## reaction CHCHCHCCHC* + O* → CCHCHCCHC* + OH* on the Rh(111) surface
r2SCAN+rVV10//rev-vdW-DF2 results
remark: not checked against measurements; the slab's lower magnetic state isn't used
reaction energy with each species adsorbed separately: -0.05 eV

## reaction Mo(cyclo[CCHCHCHCH])(Cp)* → Mo(Cp)* + cyclo[CCHCHCHCH]* on Mo(111)
r2SCAN+rVV10//rev-vdW-DF2 results
remark: this method puts whole depositions too far uphill
reaction energy with each species adsorbed separately: -0.53 eV

## reaction Mo((CH3)3CN)2(HN(CH3)2)(NH)* → Mo((CH3)3CN)2(NH)* + HN(CH3)2* on Mo/N-terminated β-Mo2N(001)
RPBE//rev-vdW-DF2 results
remark: this method puts whole depositions too far uphill
reaction energy with each species adsorbed separately: -1.06 eV

## elementary step CH3C(C)CH* + * → CH3CC* + CH* on Ni(111)
optB88-vdW//rev-vdW-DF2 results
remark: not checked against measurements
reaction energy with each species adsorbed separately: 0.02 eV

## reaction Ru(dmbd)(CO)3* → Ru(dmbd)(CO)2* + CO* on Ru(10-11), dmbd: 2,3-dimethylbutadiene
RPBE//rev-vdW-DF2 results
remark: this method puts whole depositions too far uphill
reaction energy with each species adsorbed separately: -0.86 eV

## CH3N* → CH3* + N* step on the Si-terminated PtSi(011) slab (axes b < a < c)
RPBE//rev-vdW-DF2 results
remark: not checked against measurements; the surface itself rearranges
reaction energy with each species adsorbed separately: -0.08 eV

## methylated a-SiO2 representing SiOCH, with surface densities of 2.8 nm⁻² for Si-CH3 and 1.4 nm⁻² for OH, reaction OH* + PhPO3H2 → C6H6O3P* + H2O (PhPO3H2 = phenylphosphonic acid), 1.45 nm² supercell
r2SCAN+rVV10 results
remark: not checked against measurements; one patch of a glass that a learned potential made; the slab may have a lower form
ΔE, separated reactants → separated products: -0.54 eV

## the reaction CNH2* → CNH* + H* on Si/Ti-terminated C54-TiSi2(131) (axes a < b < c)
RPBE//rev-vdW-DF2 results
remark: not checked against measurements
reaction energy with each species adsorbed separately: 0.33 eV

## a-HfO2 (6.7 OH/nm²), reaction O-H* + MoCl5 → O-MoCl4* + HCl at a full inhibitor layer of acetic acid (bound by AcOH + OH* → C2H3O2* + H2O; 6.7 per nm²), less one molecule per cell,, 1.19 nm² supercell
rev-vdW-DF2//r2SCAN+rVV10 results
remark: not checked against measurements; a surface atom is drawn up, over an unknown barrier; one patch of a glass that a learned potential made; other bonds change too
reaction energy from the separated reactants to the adsorbed products: -1.32 eV
ΔE, separated reactants → separated products: -0.91 eV

## the reaction PH* → H* + P* on Si-terminated hexagonal MoSi2(10-11)
RPBE//rev-vdW-DF2 results
remark: not checked against measurements
reaction energy with each species adsorbed separately: -0.69 eV

## bond scission of adsorbed CH2C(O)CHC(O)O that gives CH2C(O)CHCO* and O* on copper (111)
r2SCAN+rVV10//rev-vdW-DF2 results
remark: not checked against measurements
reaction energy with each species adsorbed separately: 1.20 eV

## bond scission of adsorbed SiCl(CH3)2 that gives Si(CH3)2* and Cl* on tungsten (110)
optB88-vdW//rev-vdW-DF2 results
remark: not checked against measurements
reaction energy with each species adsorbed separately: -0.66 eV

## elementary step Rh(CH2CHCH2)2* → Rh(CH2CHCH2)(CH2CCH2)* + H* on the Si-terminated (011) surface of MnP-type RhSi (axes b < a < c)
r2SCAN+rVV10//rev-vdW-DF2 results
remark: this method puts whole depositions too far uphill
reaction energy with each species adsorbed separately: -0.09 eV

## reaction Ti(N(CH3)2)* + H* → Ti* + HN(CH3)2* on Al-terminated Al3Ti(110)
r2SCAN+rVV10//rev-vdW-DF2 results
remark: this method puts whole depositions too far uphill; the program warned about an electronic state
reaction energy with each species adsorbed separately: 0.58 eV

## loss of one O atom from adsorbed HCHO to the surface, forming CH2* and O*, on Si-terminated TaSi2(10-12)
RPBE//rev-vdW-DF2 results
remark: not checked against measurements; the surface itself rearranges
reaction energy with each species adsorbed separately: -1.21 eV

## Ta(NH2)I2(ads) → TaI2(ads) + NH2(ads) on ε-TaN(10-11) (N termination)
r2SCAN+rVV10//rev-vdW-DF2 results
remark: this method puts whole depositions too far uphill
reaction energy with each species adsorbed separately: -0.42 eV

## surface-fluorinated β-Ga2O3(010), 11.6 F nm⁻², ligand transfer F* + SiCl4 → Cl* + SiFCl3, which hands Cl to a top Ga atom (originally bonded to 3 F and 2 O; already with 2 Cl in place of as many F), 1.37 nm² surface cell
r2SCAN+rVV10 results
remark: not checked against measurements; other bonds change too; the surface is metastable, as it has a lower form
E_rxn, isolated reactants to isolated products: -0.36 eV
final-state energy before desorption, relative to the separated reactants: -0.76 eV
desorption energy of the product molecule: 0.40 eV

## a-Si3N4 with 4.3 NH2/nm² and 4.3 NH/nm², reaction N-H* + MoO2Br2 → N-MoO2Br* + HBr at a full inhibitor layer of acetylacetone (enol) (bound by Hacac + NH2* → C5H7O2* + NH3; 3.4 per nm²), less one molecule per cell,, 1.16 nm² supercell
rev-vdW-DF2//r2SCAN+rVV10 results
remark: not checked against measurements; its edge-sharing tetrahedra may be unusually reactive; one patch of a glass that a learned potential made; the slab has a lower form
ΔE, separated reactants → separated products: 0.68 eV

## 2×1 reconstruction of the clean Si(001) surface, reaction Si2H6(g) → Si2H5* + H* (dissociative adsorption) at neighbouring atoms of two dimers in one row (bare Ge and bare Ge), 2.36 nm² surface cell
HSE06-D3(BJ)//r2SCAN+rVV10 results
remark: not checked against measurements; a state with two lone dangling bonds may have a lower, spin-polarized form
energy of the product relative to the separated reactants: -1.90 eV

## Si22C22O33H66 supercell representing low-k OSG (SiCOH) with one terminal methyl per Si, reaction Si-O + H2O → Si-OH + H-O of one molecule with one Si-O bond, at one Si–O–Si linkage of 152°, 1.62 Å breaking bond selected for a low-energy saddle point, target Si bonded to 3 O and 1 C, leaving O to 2 Si
rev-vdW-DF2 on r2SCAN+rVV10 geometries results
remark: the same calculation in r2SCAN+rVV10 missed its lab check on reaction energies; the glass is a bond-switching model
ΔE_rxn (vs. free molecule + empty glass, negative = favourable): 0.04 eV